Computed values

formula; case; theory; remark; heat of reaction at 298 K (ΔH) [eV]
the reaction Mo(PhEt)2(g) + 2 chd(g) → Mo(s) + 2 cyclo[C(CHCH2)CHCHCHCHCH](g) + 2 cyclo[CH2CH2CH2CH2CHCH](g); PhEt: ethylbenzene, chd: 1,3-cyclohexadiene; ωB97M(2) with measured sublimation enthalpies; the same calculation in ωB97M-V missed its lab check; -0.92